Task: estimate the DFT (PBEsol) result for the band of the symmetric B-Cl stretch of Cl bonded to B (mixed with the skeletal bend at B bonded to two Cl and O; motion of the slab's own bonds; one mode per cell) at the reacting site after the step O-H* + BCl3 → O-BCl2* + HCl on SiO2(101) (α-cristobalite, 4.9 single silanols/nm²) (1.6 nm² surface cell) (remark: not checked against measurements; the product may have lower forms; less sure, as it couples to atoms that were held).
Answer: infrared band strength per cell for out-of-plane polarisation 21 km/mol

Task: estimate the rev-vdW-DF2 result for the band of the C-C stretch of CH bonded to two C (mixed with the bend of CH bonded to two C; the highest in wavenumber of 4 such; 2 modes per cell) at the reacting site after the step Si-H* + SiPh(OMe)3 → Si-SiPh(OMe)2* + MeOH on 2×1-reconstructed (100) face of silicon with one hydrogen atom chemisorbed on every dimer atom (1.2 nm² surface cell) (remark: not checked against measurements; the product may have lower forms).
Answer: infrared band strength per cell for out-of-plane polarisation 0.2 km/mol

Task: estimate the DFT (PBEsol) result for the band of the wag of NH2 bonded to Si (mixed with the motion of the slab's own bonds; 6 modes per cell) on β-Si3N4(10-10) surface terminated with 4.5 NH2 and 4.5 NH per nm² (1.3 nm² surface cell) (remark: not checked against measurements; less sure, as it couples to atoms that were held; rough, from few k-points).
Answer: IR band intensity per simulation cell (sum over both field directions parallel to the surface) 2500 km/mol

Q: What does DFT (PBEsol) give for the band of the O-H stretch of OH bonded to Ga (one mode per cell) at the reacting site before the step O-SiH2(NEt2)* + H2O → O-SiH2(OH)* + HNEt2 (earlier: SiH2(NEt2)2 binds at O-H and loses NEt2 as HNEt2) on amorphous InGaZnO4 with 6.9 OH/nm² (1.2 nm² surface cell) (remark: not checked against measurements; one small patch, and a learned potential made the glass; rough, from few k-points)?
A: The IR band intensity per simulation cell (sum over both field directions parallel to the surface) is 60 km/mol.

Q: What does DFT (PBEsol) give for the band of the antisymmetric Al-F stretch of F bonded to two Al (one mode per cell) on amorphous Al2O3 with a surface F coverage of 7.2 nm⁻² (1.1 nm² surface cell) (remark: not checked against measurements; one small patch, and a learned potential made the glass; less sure, as it couples to atoms that were held; rough, from few k-points)?
A: The IR band intensity per simulation cell (sum over both field directions parallel to the surface) is 220 km/mol.